a Si vacancy near the interface of SiO2 on Si(001) under 1.5% biaxial compression, 7.7 Å into the Si from interface 1, at a site bonded to 4 Si
functional: HISS
remark: one site in one model; the same calculation in HSE06 missed its lab check
+1/0 trap level above the silicon valence band edge: 0.22 eV
0/-1 trap level above the silicon valence band edge: 0.86 eV
-1/-2 trap level above the silicon valence band edge: 1.05 eV